DFT results

crystal	space group	system	theory	computed VBM–CBM gap [eV]
rhombohedral PbCd5S6	R3, #146	-	M05-2X	3.82
tetragonal NbSiSe	P4/nmm, #129	-	PBEsol+DMFT	0.00
orthorhombic Y2HfO5	Cmcm, #63	-	HSEsol+SOC	5.67
Ca2TaNO3	Cmcm	on the lattice of Sr2TaNO3	DD-r2SCANH	2.53